Calculated properties

compound & method & remark & log10 of the doping limit per cm³ \\
\hline
BAs containing 10^18.75 Be atoms/cm³, grown at 900 °C and anion richness 0.5 (0 = anion-poor, 1 = anion-rich) & HSE (25% exact exchange, 33% in cubic BN) defect energies in mass action & in holes, at the solubility limit & 19.02 \\
4H-SiC crystal grown at 2200 °C (anion share 0.8) with Al incorporated at 10^20.3 cm⁻³ & VASP (PBEsol with hybrid band edges) & in holes, at the solubility limit & 17.88 \\